formula	method	film–substrate separation [Å]
Ru(0001)/CuAlO2(01−12) interface	r²SCAN+rVV10	2.07
Fe(110)/baddeleyite-structured ZrO2(111) interface	r²SCAN+rVV10	1.34
Re(0001)/LiCl(110) interface	r²SCAN+rVV10	2.58
Cu(001)/Y2SiO5(−111) interface	r²SCAN+rVV10	1.99
Rh(111) on LiNbO3(11−20) (lithium niobate structure)	r²SCAN+rVV10	1.69
Ag(001)/TeO2(100) interface	r²SCAN+rVV10	2.25
Tl(0001)/HfSiO4(101) interface	r²SCAN+rVV10	2.63
Bi(0001)/BaSO4(001) interface	r²SCAN+rVV10	2.65
Rh(001)/Pb-terminated PbTiO3(100) interface	r²SCAN+rVV10	2.23
Cu(001)/ZnO(10−10) interface	r²SCAN+rVV10	2.02
CuAu(101)/LiGaO2(100) interface	r²SCAN+rVV10	2.11
Au(001)/tetragonal zirconia-structured ZrO2(101) interface	r²SCAN+rVV10	2.08
TiN(001)/tetragonal zirconia-structured HfO2(101) interface	r²SCAN+rVV10	1.98
Pt(001)/YF3(010) interface	r²SCAN+rVV10	2.44
NiAl(110) on LaAlO3(10−10) (rhombohedral perovskite structure)	r²SCAN+rVV10	1.74
Pd(111)/LaAlO3(10−14) interface	r²SCAN+rVV10	1.90